Computed values

* TaAgAl intermetallic (space group P2/m): DFT (r2SCAN) atomic volume 16.8 Å3/atom